We ran LAK with a full core hole on r2SCAN geometries on an O atom (neighbours Ga at 1.83 Å (which has 4 O), Ga at 1.85 Å (4 O), In at 2.09 Å (6 O); 3.5 Å from the defect) at an O vacancy (charge +2; the missing O was bonded to 1 In and 2 Ga; nearest metals In at 2.4 Å, Ga at 2.5 Å, Ga at 2.6 Å, Ga at 2.8 Å and Ga at 3.2 Å) in a-In-Ga-O (cation ratio In:Ga = 1:2) (convolved with a 1 eV broadening function, energies calibrated on the observed peak of ZnO) (remark: such values missed their lab check; a learned potential made the glass; includes a lasting rearrangement of the glass) and found that its onset of the O K-edge absorption (where the cross-section reaches 0.25 Mb) is 532.72 eV, its centroid of the O K-edge absorption (over 528 to 548 eV) is 538.87 eV, its peak energy of the O K-edge absorption (1st of 3 peaks) is 535.1 eV, its peak energy of the O K-edge absorption (2nd of 3 peaks) is 538.8 eV and its peak energy of the O K-edge absorption (3rd of 3 peaks) is 544.7 eV.
We ran rev-vdW-DF2 on the CH₂N* → HCN* + H* step on a θ-CuAl₂(101) slab with mixed Al/Cu termination (remark: this method missed its lab check) and found that its activation barrier from the adsorbed reactant is 1.08 eV.
When the reaction Si-CH3 + HBr → Si-Br + CH4 of one molecule with one Si-CH3 bond in hydrogenated amorphous silicon carbide (SiC:H) with 42% H (modelled as Si40C44H60) (at one 1.89 Å bond picked for a low product, with the attacked Si bonded to 4 C, and the leaving C to 3 H and 1 Si at angles of 104°, 109° and 122° to the bond) is calculated with rev-vdW-DF2 on r2SCAN+rVV10 geometries (remark: the same calculation in r2SCAN+rVV10 missed its lab check on reaction energies; the glass is a bond-switching model), the reaction energy (from the free gas and the empty glass, with the by-product removed to the gas, negative if favourable) is -1.31 eV.
We ran harmonic transition-state theory on optB88-vdW//rev-vdW-DF2 on the reaction Rh(CH2CHCH2)(CO)2* → Rh(CH2CHCH)(CO)2* + H* on Si-terminated MnP-type RhSi(011) (axes b < a < c) precovered with 12.6 H per nm² (A = 1.58 nm²) (remark: the same calculation in rev-vdW-DF2 missed its lab check on clean surfaces' barriers; the layer rearranges into a higher form than its reference, and a lower one may exist; may be too fast, as any rise to the separated fragments isn't counted) and found that its log10 of the forward rate constant in s⁻¹ (200 °C) is -5.7, its log10 of the forward rate constant in s⁻¹ (300 °C) is -2.2, its log10 of the forward rate constant in s⁻¹ (400 °C) is 0.2 and its log10 of the reaction probability per collision from the gas (300 °C, if the layer doesn't block it) is -10.2.
We ran r2SCAN on r2SCAN+rVV10 geometries on a C atom (in C12H10Co2O6; bonded to O and Co; one of 5 alike) of reacted dicobalt hexacarbonyl tert-butylacetylene (rearranged) on bare monoclinic ZrO2(-111) (coverage 0.75 per nm²) (remark: other products may be lower; less sure, as electrons probably drifted into a level that the hole pulls down) and found that its Bader charge of C (with the core hole, counting its charge) is 0.45 e and its adsorbate's gain of Bader electrons with the core hole (which overstates the charge transfer) is 0.17.
When an As vacancy defect next to a substitutional Si impurity at the As site in zinc-blende AsGa (charge +2, Cs symmetry, local vibrational mode: the highest of 3, mainly a stretch of Ga-Si) is calculated with r2SCAN, the harmonic wavenumber is 422 cm-1, the harmonic wavenumber (64-site cell, one k-point) is 424 cm-1 and the harmonic wavenumber (³⁰Si in place of ²⁸Si at the defect's Si) is 411 cm-1.
When an O atom (bonded to 1 In, 1 Ga and 1 Zn; 2.68 Å from the defect) at an O vacancy (charge +2; the missing O was bonded to 1 Ga and 3 Zn; nearest metals Zn at 2.0 Å, Zn at 2.5 Å, Zn at 2.8 Å, Zn at 2.8 Å and Ga at 3.0 Å) in a-In–Ga–Zn–O with cation ratio In:Ga:Zn = 1:3:6 is calculated with r2SCAN (remark: not checked against measurements; a learned potential made the glass; includes a lasting rearrangement of the glass; without the cell's charged background, about 0.2 eV higher per unit of positive charge; with the core hole its sign may differ), the initial-state O 1s binding-energy shift (relative to its element's mean in the defect-free film) is 0.32 eV and the initial-state O 1s binding-energy shift (relative to the same atom without the defect) is 0.28 eV.
We ran r2SCAN on an extra Zn atom in amorphous Zr41Si11N48 (relaxed from the largest voids, mean over sites) (remark: a learned potential made the glass) and found that its Bader charge of Zn (at the easiest hop's saddle) is 0.02 e, its Bader volume of Zn (at the easiest hop's saddle) is 17.2 Å³, its magnetic moment of Zn (at the easiest hop's saddle) is 0 μB and its distance from Zn to its nearest atom (at the easiest hop's saddle) is 2.08 Å.
We ran HSE06//r2SCAN+rVV10 on 4H-SiC(0001):H (1 ML H on the top Si layer) after substitution of 3.1 H nm⁻² by Br (cell area 0.98 nm²) (remark: on the hexagonally stacked one of this polytype's two terraces; r2SCAN+rVV10 missed its lab check on level shifts) and found that its highest occupied level of the slab's upper half (relative to vacuum) is -7.16 eV and its lowest unoccupied level of the slab's upper half (relative to vacuum) is -3.50 eV.
When an O vacancy defect next to a substitutional Y impurity at the Hf site in ferroelectric orthorhombic HfO₂ (charge 0, spin 1/2, on the O site with 3 Hf at a mean 2.10 Å, about C1 symmetry, nucleus: O with 4 Hf at 2.09 to 2.33 Å, 2.2 Å from the atom with the most spin) is calculated with HSE06 (remark: the electron may be partly the host's own), the isotropic ¹⁷O hyperfine coupling a is -16.2 MHz, the axial ¹⁷O hyperfine coupling b (A∥ = a + 2b) is -4.82 MHz, the net spin on the atom (in its Voronoi cell) is 0.075 electrons, the net s spin on the atom (in its PAW sphere) is 0.002 electrons and the net p spin on the atom (in its PAW sphere) is 0.019 electrons.
We ran optB88-vdW//rev-vdW-DF2 on the reaction RhCl(PF3)2* → Rh(PF3)2* + Cl* on Rh(111) precovered with 6.4 CH3 per nm² (1.57 nm² cell) (remark: the same calculation in rev-vdW-DF2 missed its lab check on clean surfaces' barriers; the saddle has no imaginary mode on a rigid slab; any barrier to entering the layer is left out) and found that its energy of the transition state relative to the gas-phase reactant is -2.79 eV.
We ran rev-vdW-DF2 on an ordered monolayer of the phosphonic acid C6H2F5O3P (R-PO(OH)2 → RPO3H* + H*, R = pentafluorophenyl, H* on a surface anion) on clean rutile SnO₂ (110) surface (remark: this kind of calculation missed its lab check; sensitive to the slab's thickness; at one density or more, protons moved, so the layer isn't quite the equation's product) and found that its packing density with the lowest energy per molecule (out of 1.86, 2.33 and 3.11) is 1.86 molecules/nm².
We ran r2SCAN on Ti substituting for Co at the coincidence interface of Si-terminated CoSi₂(111) with Ru(0001) (replacing cobalt 1.4 Å away from the interface, one solute atom every 0.86 nm², ruthenium strained 2% and 2% to fit a 7:13 ratio of surface cells at 5.2° rotation) (remark: not checked against measurements; an idealized interface, with no sites tried inside the Ru) and found that its segregation energy from its most stable form, off the lattice sites beside an empty Co site, in bulk CoSi2 (negative if bound) is -0.38 eV.
We ran rev-vdW-DF2 on the band of the skeletal bend at N bonded to two C and Mo (mixed with the skeletal bend at Mo bonded to three N and O; torsion of CH3 bonded to N; one mode per cell) at the reacting site after the step O-H* + Mo(NMe2)4 → O-Mo(NMe2)3* + HNMe2 on (101) surface of α-cristobalite SiO₂ with 4.9 Q³ silanols/nm² (simulation cell of 1.6 nm²) (remark: such values missed their lab check in r2SCAN+rVV10; the product may have lower forms; less sure, as it couples to atoms that were held) and found that its harmonic wavenumber is 293 cm-1.
We ran RPBE//rev-vdW-DF2 on the reaction SiHCl3* → SiCl3* + H* on Si-terminated NbSi2(10-12) precovered with 6.5 Br per nm² (1.53 nm² cell) (remark: the barrier may be too high, as the path starts above the reactants' lowest state; the surface itself rearranges; the layer rearranges into a higher form than its reference, and a lower one may exist) and found that its energy of the transition state relative to the gas-phase reactant is 2.59 eV.
We ran r2SCAN+rVV10 on a Ge dangling bond backed by two Si and one Ge near the interface of SiO₂ on relaxed Si₀.₇₅Ge₀.₂₅(001) (0.9 Å into the Si0.75Ge0.25 from interface 1, total charge 0, reaction: Ge• + H2O → Ge-OH + H) (remark: one path at one site in one model; the released atom ends up bonded, not free; not checked against measurements) and found that its energy of the initial state relative to the neutral dangling bond alone and H2O in the gas is -0.14 eV, its energy of the transition state relative to the neutral dangling bond alone and H2O in the gas is 0.68 eV and its energy of the final state relative to the neutral dangling bond alone and H2O in the gas is -0.01 eV.
When the reaction Si2H6(g) → SiH3* + SiH3* (dissociative adsorption) at the two atoms of one dimer (bare As and bare As) on clean c(4×4)β-reconstructed AlAs(001) surface (centre dimer within its dimer block, A = 1.28 nm²) is calculated with HSE06-D3(BJ)//r2SCAN+rVV10 (remark: its k-points omit Γ, so the gap may be too wide), the calculated gap of the thin slab with its surface states (before the step) is 1.63 eV, the highest occupied level of the slab (before the step, relative to vacuum) is -5.55 eV, the lowest unoccupied level of the slab (before the step, relative to vacuum) is -3.92 eV and the calculated gap of the thin slab with its surface states (at the transition state) is 1.60 eV.
We ran LDA on rock-salt CaO with 2 Zn for Ca in 16 formula units (one quasi-random cell, stress-free, space group Fmmm, pseudocubic axes a ≤ b ≤ c) (remark: the same calculation in PBEsol on the r2SCAN+rVV10 structure missed its lab check) and found that its optical permittivity along a is 4.05, its optical permittivity along b is 4.05 and its optical permittivity along c is 4.05.
We ran binary-encounter-Bethe (BEB) theory on G0W0 levels//ωB97X-D3(BJ) on gaseous W(CO)3(PH3) (name: tricarbonyl(phosphine)tungsten) (remark: not checked against measurements) and found that its electron-impact ionization rate coefficient (Maxwellian electrons, kT = 2 eV) is 1.6e-15 m³/s, its electron-impact ionization rate coefficient (Maxwellian electrons, kT = 3 eV) is 8.4e-15 m³/s, its electron-impact ionization rate coefficient (Maxwellian electrons, kT = 5 eV) is 3.9e-14 m³/s and its electron-impact ionization rate coefficient (Maxwellian electrons, kT = 10 eV) is 1.7e-13 m³/s.
When a Ga atom (bonded to 4 O; 3.43 Å from the defect) at an O vacancy (charge 0; the missing O was bonded to 3 Ga; nearest metals Ga at 1.4 Å, Ga at 1.5 Å, Ga at 2.8 Å, Ga at 3.4 Å and Ga at 3.6 Å) in a-Ga-Zn-O (cation ratio Ga:Zn = 2:1) is calculated with LAK on r2SCAN geometries (remark: such values missed their lab check; a learned potential made the glass; includes a lasting rearrangement of the glass), the quadrupole coupling C_Q of ⁷¹Ga is -20.4 MHz.
We ran HISS on an O vacancy with added N near the interface of amorphous ZrO2 on amorphous SiO2 (0.3 Å into the amorphous ZrO2 from interface 1) (remark: one site in one model; a lower structure may be missing; not checked against measurements) and found that its passivation reaction energy (negative if exothermic) exchanging atoms with N2 molecules (Fermi level at mid-gap of amorphous ZrO2) is 1.03 eV and its passivation reaction energy (negative if exothermic) from NH3, releasing 3/2 H2 (Fermi level at mid-gap of amorphous ZrO2) is 2.26 eV.
We ran a mean-field microkinetic model on RPBE//rev-vdW-DF2 (worse than guessing on published processes) on HfSi growth by thermal ALD from sequential pulses of HfBr₄ and SiH₃N(CH₃)₂ on Si-terminated HfSi(210) (indexed with b < c < a) (doses: 10 Pa for 2 s then 100 Pa for 10 s, with 5 s purges) (remark: this model missed its lab check; saturation is unsure, as dense layers rebuild the surface; no growth of HfSi; that may be false, as this functional puts deposition too far uphill) and found that its net Hf growth per cycle (100 °C) is 0.00 atoms/nm², its net Si growth per cycle (100 °C) is 0.00 atoms/nm², its net Hf growth per cycle (200 °C) is 0.00 atoms/nm², its net Si growth per cycle (200 °C) is 0.00 atoms/nm², its net Hf growth per cycle (300 °C) is 0.00 atoms/nm² and its net Si growth per cycle (300 °C) is 0.00 atoms/nm².
When an O atom (bonded to 2 In and 1 Ga; 3.70 Å from the defect) at an O vacancy holding one H (charge -1; as H on metal; the missing O was bonded to 4 In; nearest metals In at 2.1 Å, In at 2.2 Å, In at 2.3 Å, In at 2.4 Å and Ga at 2.7 Å) in amorphous In-Ga oxide (In:Ga = 2:1) is calculated with HSE06 on r2SCAN geometries (remark: such values missed their lab check; a learned potential made the glass; it may ionize in a larger cell; metals trap two of the electrons, and in HSE06 such forms are almost never as stable as charge +1), the quadrupole coupling C_Q of ¹⁷O is 5.46 MHz.
We ran harmonic transition-state theory on RPBE//rev-vdW-DF2 on the reaction Ru(CH2CHCH2)2(cod)* + O* → Ru(CH2CHCH2)(CH2CCH2)(cod)* + OH* on Ru(0001) precovered with 7.5 O per nm² (1.59 nm² cell, cod: 1,5-cyclooctadiene) (remark: may be too fast, as any rise to the separated fragments isn't counted) and found that its log10 of the forward rate constant in s⁻¹ (200 °C, per site at unit coverages) is -3.3, its log10 of the forward rate constant in s⁻¹ (300 °C, per site at unit coverages) is -0.5 and its log10 of the forward rate constant in s⁻¹ (400 °C, per site at unit coverages) is 1.5.
We ran ωB97M-V/SMD//B3LYP-D4 with 12 explicit outer waters on aqueous [Au(NO3)(OH)]⁻ (linear, singlet, ligand bound by 1 O; ligand, in any protonation state: nitrate) and found that its total intrinsic atomic orbital charge on the outer waters is -0.23 e.
We ran LAK ΔSCF on r2SCAN geometries on a Ga atom (with a share of the trapped electrons; neighbours O at 1.94, 1.97 and 2.03 Å; nearest metal In at 2.80 Å; 4.64 Å from the defect) at interstitial H (charge -1; as a hydroxyl; nearest metals Zn at 2.4 Å, Zn at 2.5 Å, In at 2.6 Å, Ga at 2.9 Å and Ga at 3.3 Å) in a-In–Ga–Zn–O with cation ratio In:Ga:Zn = 2:3:1 (remark: not checked against measurements; a learned potential made the glass; metals trap two of the electrons, and in HSE06 such forms are almost never as stable as charge +1; includes a lasting rearrangement of the glass; without the cell's charged background, about 0.2 eV higher per unit of positive charge) and found that its core-level Ga 2p binding-energy shift (relative to its element's mean in the defect-free film) is 0.13 eV.
We ran r2SCAN on Ir on Ga's site in CuAu-I ordered InGaAs2 (space group P-4m2) (In and Ga in alternate (001) planes (the real alloy is mostly random), charge +2) (remark: such values missed their lab check, which had only other elements; one k-point can split like atoms by about 0.3 eV) and found that its initial-state Ga 2p binding-energy shift from the perfect crystal (mean over 4 atoms 4.2 Å from the defect's centre) is 0.37 eV and its initial-state In 3d binding-energy shift from the perfect crystal (mean over 8 atoms 4.2 Å from the defect's centre) is 0.41 eV.
When a substitutional P impurity at the N site next to a substitutional Li impurity at the Ga site in wurtzite GaN (space group P6₃mc) (charge -1, spin 1/2, about C3v symmetry, nucleus: Ga with 3 N at 1.93 to 1.95 Å and 1 P at 2.24 Å, 2.24 Å from the atom with the most spin, mean of 3 alike) is calculated with r2SCAN on HSE06 geometries, the quadrupole coupling eQVzz/h of ⁶⁹Ga is -6.20 MHz and the net spin on the atom (in its Voronoi cell) is 0.014 electrons.
We ran ωB97X-D3(BJ) on the transition state of the gas-phase protolysis Ti(CH3CH(CH3)O)4 + HCl → Ti(CH3CH(CH3)O)3Cl + CH3CH(CH3)OH (singlet PES) and found that its Ti-O distance (breaking bond) is 1.93 Å, its Ti-O Mayer bond order (breaking bond) is 0.60, its H-Cl distance (breaking bond) is 1.57 Å, its H-Cl Mayer bond order (breaking bond) is 0.54, its Ti-Cl distance (forming bond) is 3.46 Å and its Ti-Cl Mayer bond order (forming bond) is 0.16.
We ran r2SCAN+rVV10 on a shorted metal-ferroelectric-metal structure of Pca2_1 ZrO₂(111) with Ru(0001) as top and bottom electrodes (6 cation planes thick, hcp Ru strained to fit the film, abrupt single-domain model, polarization counted from cubic fluorite, with 1/2 F added for each outermost cation at its top interface, polarized toward the top interface, at the interface that the polarization points toward) (remark: not checked against measurements; the film became distorted at an interface; the film reconstructed here) and found that its distance from the film's outermost cations to the electrode's first plane is 3.13 Å, its buckling of the electrode's first plane is 0.20 Å, its Bader charge of the nearer half of the electrode is 1.43 e/nm², its mean Bader charge of the film's outermost F is -0.77 e, its mean Bader charge of the film's outermost O is -1.28 e and its greatest height of the film's F beyond its outermost cations is 1.19 Å.
We ran RPBE on rescaled r2SCAN geometries on an unsupported Ø 0.97 nm nanowire with [2-1-10] axial orientation, made of Si₂V (space group P6₂22) (27 atoms per unit cell, composition V₉Si₁₈) (remark: partly reconstructed from the ideal cut) and found that its density of states at the Fermi level is 0.571 states/(eV atom).
When an O atom (bonded to 2 Ga at 1.77 to 1.79 Å) in amorphous Ga2O3 (defect-free, quenched sample 8) is calculated with LAK on r2SCAN geometries (remark: such values missed their lab check; a learned potential made the glass), the quadrupole coupling C_Q of ¹⁷O is -5.29 MHz.